DFT results

At the r2SCAN level, MgNi4Zn3 (P4/mmm) shows an elastic constant C33 of 170.8 GPa, an elastic constant C44 of 115.4 GPa, a Poisson's ratio (Hill average) of 0.302, a longitudinal speed of sound in a polycrystal of 5.476 km/s, a transverse speed of sound in a polycrystal of 2.914 km/s and an elastic Debye temperature of 423.6 K.